First-principles data

At the r²SCAN+rVV10 level, wurtzite AlN with Sc on 16.7% of the cation sites ((0001) film at +3% biaxial strain, one quasi-random Al40Sc8N48 cell, single domain) (remark: not checked against measurements) shows an elastic constant C11 of 314 GPa, an elastic constant C12 of 117 GPa, an elastic constant C13 of 120 GPa, an elastic constant C33 of 205 GPa and an elastic constant C44 of 127 GPa. According to DFT-LDA, polar orthorhombic (Pca21) ZrO2 with Ce on 12.5% of the cation sites ((111) film at +2% biaxial strain, one quasi-random Zr28Ce4O64 cell, single domain, axis 1 the long one and 3 along the polarization as counted from fluorite) (remark: not checked against measurements) has an elastic constant C11 of 323 GPa, an elastic constant C22 of 373 GPa, an elastic constant C33 of 370 GPa, an elastic constant C23 of 131 GPa, an elastic constant C13 of 110 GPa and an elastic constant C12 of 130 GPa. According to r²SCAN+rVV10, Sc-doped wurtzite AlN with Sc on 41.7% of cation sites, filling adjacent (0001) planes one after another (stress-free, Al28Sc20N48 cell, single domain) has an elastic constant C11 of 296 GPa, an elastic constant C12 of 126 GPa, an elastic constant C13 of 131 GPa, an elastic constant C33 of 240 GPa and an elastic constant C44 of 73 GPa. According to GGA-PBEsol, La-substituted wurtzite Al₀.₆₇Sc₀.₃₃N (16.7% cation-site substitution) (stress-free, one quasi-random Al24Sc16La8N48 cell, single domain) (remark: not checked against measurements) has an elastic constant C11 of 197 GPa, an elastic constant C12 of 124 GPa, an elastic constant C13 of 113 GPa, an elastic constant C33 of 179 GPa and an elastic constant C44 of 68 GPa. According to HSE, cation-codoped polar orthorhombic ZrO₂ containing Sc (6.25% of cation sites) and Nb (6.25% of cation sites) (stress-free, one quasi-random Zr28Sc2Nb2O64 cell, single domain, axis 1 the long one and 3 along the polarization as counted from fluorite) (remark: not checked against measurements) has an elastic constant C11 of 328 GPa, an elastic constant C22 of 396 GPa, an elastic constant C33 of 390 GPa, an elastic constant C23 of 126 GPa, an elastic constant C13 of 89 GPa and an elastic constant C12 of 123 GPa. According to DFT-LDA, wurtzite GaN with substitutional Zn on 18.8% of cations, charge-compensated by N vacancies on 6.25% of the N sublattice (stress-free, one quasi-random Ga39Zn9N45 cell, single domain) (remark: not checked against measurements; the gap is narrow, which makes responses unsure) has an elastic constant C11 of 292 GPa, an elastic constant C12 of 118 GPa, an elastic constant C13 of 93 GPa, an elastic constant C33 of 321 GPa and an elastic constant C44 of 73 GPa. According to r²SCAN, wurtzite AlN with Zn on 16.7% of the cation sites and Ti on 16.7% of the cation sites ((0001) film at -1% biaxial strain, one quasi-random Al32Zn8Ti8N48 cell, single domain) (remark: not checked against measurements) has an elastic constant C11 of 352 GPa, an elastic constant C12 of 151 GPa, an elastic constant C13 of 122 GPa, an elastic constant C33 of 325 GPa and an elastic constant C44 of 93 GPa. According to HSE, hexagonal wurtzite Al₀.₇₅Sc₀.₂₅N with 2.08% anion-site P doping (stress-free, one quasi-random Al36Sc12PN47 cell, single domain) (remark: not checked against measurements) has an elastic constant C11 of 327 GPa, an elastic constant C12 of 148 GPa, an elastic constant C13 of 125 GPa, an elastic constant C33 of 248 GPa and an elastic constant C44 of 105 GPa. According to GGA-PBEsol, polar orthorhombic (Pca21) ZrO₂ with La on 6.25% of the cation sites and compensating vacancies on 1.56% of the O sites ((111) film at -1% biaxial strain, one quasi-random Zr30La2O63 cell, single domain, axis 1 the long one and 3 along the polarization as counted from fluorite) (remark: not checked against measurements) has an elastic constant C11 of 352 GPa, an elastic constant C22 of 348 GPa, an elastic constant C33 of 347 GPa, an elastic constant C23 of 124 GPa, an elastic constant C13 of 119 GPa and an elastic constant C12 of 145 GPa. According to HSE, cation-codoped polar orthorhombic HfO₂ containing Lu (6.25% of cation sites) and Nb (6.25% of cation sites) (stress-free, one quasi-random Hf28Lu2Nb2O64 cell, single domain, axis 1 the long one and 3 along the polarization as counted from fluorite) (remark: not checked against measurements) has an elastic constant C11 of 358 GPa, an elastic constant C22 of 411 GPa, an elastic constant C33 of 404 GPa, an elastic constant C23 of 130 GPa, an elastic constant C13 of 101 GPa and an elastic constant C12 of 135 GPa. According to r²SCAN+rVV10, tin-doped Hf₀.₅Zr₀.₅O₂ in the polar Pca2_1 phase, Sn on 6.25% of cation sites (stress-free, one quasi-random Hf15Zr15Sn2O64 cell, single domain, axis 1 the long one and 3 along the polarization as counted from fluorite) (remark: not checked against measurements) has an elastic constant C11 of 357 GPa, an elastic constant C22 of 397 GPa, an elastic constant C33 of 383 GPa, an elastic constant C23 of 125 GPa, an elastic constant C13 of 96 GPa and an elastic constant C12 of 138 GPa. At the r²SCAN level, Sc-substituted wurtzite AlN (50% cation-site substitution) ((0001) film at +1% biaxial strain, one quasi-random Al24Sc24N48 cell, single domain) (remark: not checked against measurements) shows an elastic constant C11 of 281 GPa, an elastic constant C12 of 160 GPa, an elastic constant C13 of 136 GPa, an elastic constant C33 of 119 GPa and an elastic constant C44 of 123 GPa. According to r²SCAN, cation-codoped polar orthorhombic ZrO₂ containing Y (6.25% of cation sites) and Ta (6.25% of cation sites) ((001) film at -2% biaxial strain, one quasi-random Zr28Y2Ta2O64 cell, single domain, axis 1 the long one and 3 along the polarization as counted from fluorite) (remark: not checked against measurements) has an elastic constant C11 of 426 GPa, an elastic constant C22 of 393 GPa, an elastic constant C33 of 402 GPa, an elastic constant C23 of 146 GPa, an elastic constant C13 of 133 GPa and an elastic constant C12 of 187 GPa. At the HSE level, wurtzite GaN co-doped with Zn (4.17% of cation sites) and Hf (4.17% of cation sites) (stress-free, one quasi-random Ga44Zn2Hf2N48 cell, single domain) (remark: not checked against measurements) shows an elastic constant C11 of 349 GPa, an elastic constant C12 of 134 GPa, an elastic constant C13 of 103 GPa, an elastic constant C33 of 370 GPa and an elastic constant C44 of 94 GPa. According to r²SCAN+rVV10, Dy-substituted wurtzite AlN (33.3% cation-site substitution) (stress-free, one quasi-random Al32Dy16N48 cell, single domain) (remark: not checked against measurements) has an elastic constant C11 of 256 GPa, an elastic constant C12 of 132 GPa, an elastic constant C13 of 123 GPa, an elastic constant C33 of 235 GPa and an elastic constant C44 of 74 GPa. According to DFT-LDA, wurtzite AlN with Zn on 4.17% of the cation sites and Ti on 4.17% of the cation sites (stress-free, one quasi-random Al44Zn2Ti2N48 cell, single domain) (remark: not checked against measurements) has an elastic constant C11 of 380 GPa, an elastic constant C12 of 146 GPa, an elastic constant C13 of 118 GPa, an elastic constant C33 of 348 GPa and an elastic constant C44 of 109 GPa. At the DFT-LDA level, polar orthorhombic (Pca21) ZrO₂ with Mg on 3.12% of the cation sites and compensating vacancies on 1.56% of the O sites ((001) film at 0% biaxial strain, one quasi-random Zr31MgO63 cell, single domain, axis 1 the long one and 3 along the polarization as counted from fluorite) (remark: not checked against measurements) shows an elastic constant C11 of 381 GPa, an elastic constant C22 of 382 GPa, an elastic constant C33 of 374 GPa, an elastic constant C23 of 132 GPa, an elastic constant C13 of 126 GPa and an elastic constant C12 of 158 GPa. At the r²SCAN level, polar orthorhombic (Pca21) Hf0.5Zr0.5O2 with Y on 18.8% of the cation sites and compensating vacancies on 4.69% of the O sites (stress-free, one quasi-random Hf13Zr13Y6O61 cell, single domain, axis 1 the long one and 3 along the polarization as counted from fluorite) (remark: not checked against measurements; the polar phase is strongly distorted; a more distorted form of the stress-free polar phase is lower) shows an elastic constant C11 of 333 GPa, an elastic constant C22 of 376 GPa, an elastic constant C33 of 366 GPa, an elastic constant C23 of 123 GPa, an elastic constant C13 of 100 GPa and an elastic constant C12 of 129 GPa. At the HSE level, ZrO₂:(Y,F) in the polar Pca2₁ phase, 12.5% cation-site Y and 6.25% anion-site F (stress-free, one quasi-random Zr28Y4O60F4 cell, single domain, axis 1 the long one and 3 along the polarization as counted from fluorite) (remark: not checked against measurements) shows an elastic constant C11 of 336 GPa, an elastic constant C22 of 378 GPa, an elastic constant C33 of 375 GPa, an elastic constant C23 of 128 GPa, an elastic constant C13 of 100 GPa and an elastic constant C12 of 130 GPa. At the GGA-PBEsol level, wurtzite GaN co-doped with Mg (25% of cation sites) and Ti (25% of cation sites) (stress-free, one quasi-random Ga24Mg12Ti12N48 cell, single domain) (remark: not checked against measurements) shows an elastic constant C11 of 265 GPa, an elastic constant C12 of 126 GPa, an elastic constant C13 of 111 GPa, an elastic constant C33 of 232 GPa and an elastic constant C44 of 72 GPa. According to r²SCAN+rVV10, cation-codoped polar orthorhombic Hf₀.₅Zr₀.₅O₂ containing Ca (6.25% of cation sites) and W (6.25% of cation sites) (stress-free, one quasi-random Hf14Zr14Ca2W2O64 cell, single domain, axis 1 the long one and 3 along the polarization as counted from fluorite) (remark: not checked against measurements) has an elastic constant C11 of 349 GPa, an elastic constant C22 of 376 GPa, an elastic constant C33 of 366 GPa, an elastic constant C23 of 123 GPa, an elastic constant C13 of 104 GPa and an elastic constant C12 of 134 GPa. At the GGA-PBEsol level, polar orthorhombic (Pca21) HfO2 with Ti on 6.25% of the cation sites ((111) film at -1% biaxial strain, one quasi-random Hf30Ti2O64 cell, single domain, axis 1 the long one and 3 along the polarization as counted from fluorite) (remark: not checked against measurements) shows an elastic constant C11 of 405 GPa, an elastic constant C22 of 401 GPa, an elastic constant C33 of 388 GPa, an elastic constant C23 of 133 GPa, an elastic constant C13 of 122 GPa and an elastic constant C12 of 161 GPa. According to r²SCAN, wurtzite AlN co-doped with Ca (16.7% of cation sites) and Ti (16.7% of cation sites) ((0001) film at +3% biaxial strain, one quasi-random Al32Ca8Ti8N48 cell, single domain) (remark: not checked against measurements) has an elastic constant C11 of 255 GPa, an elastic constant C12 of 105 GPa, an elastic constant C13 of 104 GPa, an elastic constant C33 of 188 GPa and an elastic constant C44 of 99 GPa. According to r²SCAN+rVV10, polar orthorhombic (Pca21) Hf₀.₅Zr₀.₅O₂ with Y on 6.25% of the cation sites and compensating vacancies on 1.56% of the O sites ((111) film at -1% biaxial strain, one quasi-random Hf15Zr15Y2O63 cell, single domain, axis 1 the long one and 3 along the polarization as counted from fluorite) (remark: not checked against measurements) has an elastic constant C11 of 397 GPa, an elastic constant C22 of 394 GPa, an elastic constant C33 of 386 GPa, an elastic constant C23 of 133 GPa, an elastic constant C13 of 129 GPa and an elastic constant C12 of 165 GPa.